Simulation summary

Task: estimate the PBEsol on HSE06 geometries result for In on P's site in zinc-blende InP [F-43m] (charge +3, spin 1/2, about Cs symmetry) (remark: this charge is never the stable one).
Answer: total spin population on the In atoms 0.60 electrons and total spin population on the P atoms 0.41 electrons